Computed values

Q: What does r2SCAN give for LaAgHf2N4 in P-3m1?
A: The magnetic moment is 0.0 μ_B/atom.

Q: What does a learned potential, on a structure that the potential relaxed and DFT didn't give for ZrRuSe in F-43m?
A: The V_MLIP (MLIP-relaxed geometry, not DFT-relaxed) is 18.40 Å3/atom, the E_f (MLIP energy and geometry, not DFT-relaxed) is -0.710 eV per atom and the ML-potential decomposition energy (negative if stable, structure relaxed by the potential and not by DFT) is 347 meV per atom.

Task: estimate the a calculation of effective masses (r²SCAN on HSE06's structure, without spin-orbit coupling) result for Lu2 O7 Sn2 in Imma.
Answer: electron DOS mass 0.32 m_0, density of states effective mass of holes m_dh 5.33 m_0, mean hole effective mass m_h* 1.28 m_0, minimum energy separation to the next conduction band for states near the CBM 2.26 eV, electron effective mass in the lightest direction 0.31 m_0 and effective electron mass m_n* in the direction of largest mass 0.36 m_0

Task: estimate the G0W0@r²SCAN result for Hf3 N4 Sc1 in Pm-3m.
Answer: inelastic lifetime τ of 2 eV electrons in the G0W0 approximation 6.9 fs, λ_IMFP of electrons at an energy of 2 eV (G0W0) 6.1 nm, λ_IMFP of electrons at an energy of 5 eV (G0W0) 1.1 nm, G0W0 quasiparticle lifetime of holes 2 eV below the Fermi level 7.0 fs and inelastic mean free path (IMFP) of 2 eV holes from G₀W₀ 6.7 nm

Task: estimate the r²SCAN+rVV10 result for Sb2 Zn1 in P2_1/c.
Answer: modulus of rigidity (G) 24 GPa and Young modulus 62 GPa

Task: estimate the r2SCAN result for Ag2 Al1 B1 Se4 in I-4.
Answer: V/N 22 Å3/atom

Task: estimate the r2SCAN result for calciborite (CaB2O4) in Pccn.
Answer: static dielectric constant ε_0 7

Q: What does r2SCAN give for As1 Ho1 O1 Ru1 (001) in P4/nmm?
A: The surface energy per unit area is 1.2 J/m².

Q: What does r2SCAN give for the (20-21) surface of PdAg in P63/mmc?
A: The vacuum work function is 4.7 eV.

Task: estimate the HSE06 result for Be1 Cl2 H1 K1 in Pnma.
Answer: computed bandgap 6.7 eV

Measurements on YSi2 (P6/mmm) find a density of 4.265 g/cm³ (hexagonal, X-ray).
Q: What does rev-vdW-DF2 give for hexagonal YSi2?
A: The density is 4.22 g/cm^3, the energy above the convex hull of competing phases is 101 meV per atom and the density of states at the Fermi energy is 0.68 per eV per atom.

Q: What does r²SCAN+U give for Cr1 Ni6 O8 in Fm-3m?
A: The computed bandgap is 0.5 eV.

Q: What does HSE06 give for Au2 Si1 Te4 Zn1 in I-4?
A: The computed min. direct gap is 0.64 eV, the density is 7.07 g/cm^3 and the energy above the convex hull of competing phases is 36 meV per atom.

Q: What does r²SCAN+rVV10 give for Be2 C3 Si2 in I-4m2 (temperature: 300, grain: 20)?
A: The κ_L along the highest-κ direction at room temperature (r2SCAN, BTE) is 78.81 W/(m·K), the isotopically pure average lattice thermal conductivity at room temperature (r2SCAN, BTE) is 72.69 W/(m·K), the 4ph scattering rate Γ_4ph normalised by the total rate for heat-carrying modes at room temperature (BTE with r2SCAN force constants) is 1.7 %, the phonon mean-free-path at a normalised accumulated thermal conductivity of 0.5 at room temperature (Peierls–Boltzmann equation, r²SCAN) is 107.5 nm, the κ_lat along the a axis at room temperature from the phonon Boltzmann equation in r2SCAN is 78.81 W/(m·K) and the κ_ph(300 K) parallel to b from the Peierls–Boltzmann equation at the r²SCAN level is 78.81 W/(m·K).

Q: What does r²SCAN+rVV10 give for As2 Ga1 Ge1 K1 in R3m (temperature: 300)?
A: The κ_L along c at room temperature (r2SCAN-BTE) is 3.64 W/(m·K).

Q: What does r2SCAN give for Se4 Si1 Sn1 in I-4?
A: The bulk elastic modulus is 18 GPa.

Q: What does r2SCAN give for N1 Nb1 O1 in Pca2_1?
A: The enthalpy of formation is -1.9 eV per atom.

Q: What does r²SCAN+rVV10 give for In1 Mg2 Sb1 Te2 in Pmn2_1?
A: The magnetic moment is 0.0 μ_B/atom.

Q: What does r2SCAN give for B1 Be12 C5 in P-3m1 (spin-orbit: if heavy)?
A: The r2SCAN resistivity of a square wire of width 8 nm at room temperature, including any spin-orbit correction is 45.4 micro-ohm cm.

Task: estimate the r²SCAN+U result for HgNiMn2O6 in R-3.
Answer: V/N 11 Å3/atom

Q: What does r2SCAN give for HgInO2 in R-3m?
A: The density is 9.07 g/cm^3, the energy above the convex hull of competing phases is 150 meV per atom, the atomization energy per atom is 3.23 eV per atom and the density of states at the Fermi energy is 0.40 per eV per atom.

Q: What does r²SCAN+rVV10 give for Cd1 I1 (0001) in R-3m?
A: The surface energy per unit area is 0.1 J/m².

Task: estimate the r²SCAN+rVV10 result for RbCuSe in P-6m2.
Answer: density 4.95 g/cm^3, energy above the convex hull of competing phases 15 meV per atom and atomization energy per atom 3.33 eV per atom

Task: estimate the r²SCAN, for the best-conducting or the mean polarisation result for Ca3 Nd1 O4 in R-3m.
Answer: photon energy for an interband contribution of 1 to the imaginary permittivity (light polarized along the best-conducting direction or polarization-averaged) 2.02 eV and lowest plasmon energy (best-conducting or mean polarization) 1.96 eV